Calculations on an unsupported 6-cation-layer Hf0.5Zr0.5O2 (001) slab cleaved from the antipolar Pbca phase (indexed with a = 10.0 Å, b = 5.2 Å, c = 5.1 Å, alternating Hf/Zr planes, +3% in-plane biaxial strain, unpassivated) with LDA on r2SCAN+rVV10 geometries (remark: not checked against measurements) yield a surface energy per unit area (mean of both faces, relative to the equally strained crystal) of 1.81 J/m2, a ΔE vs. unstrained bulk m-phase (P21/c) of 685.4 meV per cation, an energy of the equally strained parent crystal relative to the unstrained bulk monoclinic (P21/c) phase of 160.0 meV per cation and an abs. face-to-face vacuum-level offset of 0.00 eV.
With one-shot HSE06 on r2SCAN+rVV10 orbitals and geometries, we obtain for a free-standing (010) film of 4 cation layers cut from polar orthorhombic (Pmn21) HfO2 (indexed on a 3.4 × 5.1 × 3.8 Å cell, bare) (remark: not checked against measurements) a surface energy per unit area (mean of both faces) of 0.86 J/m2, a total energy relative to the bulk m-phase (P21/c) of 484.1 meV per cation and a bulk energy of the parent phase with respect to monoclinic P21/c bulk of 136.2 meV per cation.
Calculations on a free-standing (111) film of 10 cation layers cut from polar orthorhombic (Pca21) ZrO2 (polar axis c, with 1 × (OH⁻ added on the positive face and H⁺ added on the negative face) per 46 Å² cell) with r2SCAN on r2SCAN+rVV10 geometries (remark: not checked against measurements) yield a surface energy per unit area (mean of both faces, relative to the crystal and free H2O at 0 K) of 0.96 J/m2, a total energy referenced to the bulk monoclinic (P21/c) crystal and isolated H2O molecules at T = 0 K of 187.7 meV per cation, a bulk energy of the parent phase with respect to monoclinic P21/c bulk of 50.0 meV per cation and a H2O adsorption energy per pair of charges placed on the faces, relative to the clean slab (negative if exothermic) of -2.992 eV.
With HSE06 on r2SCAN+rVV10 geometries, we obtain for the 4-cation-layer rutile (P42/mnm) TiO2(110) slab in vacuum (2×1 slab, 2 NH replacing as many O per surface per 38 Å² cell) (remark: not checked against measurements) a surface energy per unit area (mean of both faces, relative to the crystal and free NH3 and H2O at 0 K) of 1.31 J/m2 and an energy per O-to-NH exchange on the clean film by reaction with NH3 and loss of H2O (products minus reactants) of 0.991 eV.
Calculations on the (553) surface of rhodium (Rh) in Fm-3m, #225 (off-cut from (111), not reconstructed) with LDA on rescaled PBEsol geometries (remark: not checked against measurements) yield a surface energy per unit area of 2.89 J/m2.
As measured, Cu (Fm-3m) has a mean surface energy of 1.67 J/m² (solid-vapour, used for boundary data at 1065 C). Calculations on the (301) surface of copper (Cu) in Fm-3m, #225 (off-cut from (100), not reconstructed) with RPBE on rescaled PBEsol geometries (remark: not checked against measurements) yield a surface energy per unit area of 1.34 J/m2.
With one-shot HSE06 on r2SCAN+rVV10 orbitals and geometries, we obtain for the 6-cation-layer rutile (P42/mnm) SnO2(101) slab in vacuum (HCl coverage of 1 per 27 Å² on each side) (remark: not checked against measurements) a surface energy per unit area (mean of both faces, relative to the crystal and free HCl at 0 K) of 0.48 J/m2, an energy with respect to bulk rutile (P42/mnm) and gas-phase HCl at 0 K of 135.5 meV per cation and a total-energy change on adsorption per HCl added to the pristine slab (negative if stabilizing) of -1.970 eV.
Calculations on the (335) surface of titanium nitride (TiN) in Fm-3m, #225 (unreconstructed stepped surface with N-terminated (111) terraces, edge termination ranked second in stability by PBEsol at midpoint chemical potentials, minimum coordination number 3 (on Ti), N-deficient by 1.3 atoms per period vs. bulk and terraces) with RPBE on rescaled PBEsol geometries (remark: not checked against measurements; a single point with large forces left, so relaxing it would change the energy) yield a surface energy per unit area (chemical potentials midway between the pure elements' limits) of 2.51 J/m2.
With r2SCAN+rVV10, we obtain for a free-standing (100) film of 2 cation layers cut from body-centred tetragonal (P42/mnm) ZnO (orientation given in the axes of a 5.5 × 5.5 × 3.3 Å cell, both faces clean) (remark: not checked against measurements) a surface energy per unit area (mean of both faces) of 0.86 J/m2, an energy relative to bulk wurtzite (P63mc) of 554.6 meV per cation, an energy of the crystal that it was cut from relative to the bulk wurtzite (P63mc) phase of 76.7 meV per cation and an abs. face-to-face vacuum-level offset of 0.00 eV.
With LDA on r2SCAN+rVV10 geometries, we obtain for a freestanding Al2O3 thin film with (010) surfaces and 10 cation layers derived from the bulk θ structure (C2/m) (orientation given in the axes of a 11.8 × 2.9 × 5.6 Å cell, both faces clean) (remark: not checked against measurements) a surface energy per unit area (mean of both faces) of 2.15 J/m2, an energy relative to the bulk α (corundum, R-3c) phase of 557.9 meV per cation, an energy of the crystal that it was cut from relative to the bulk α (corundum, R-3c) phase of 127.8 meV per cation and an abs. face-to-face vacuum-level offset of 0.00 eV.